compound & symmetry & system & functional & calculated E_g [eV] \\
\hline
BaIrSiO6 & P312 & uniaxial strain ∥ [11-20]: -2% & PBEsol+SOC & 0.00 \\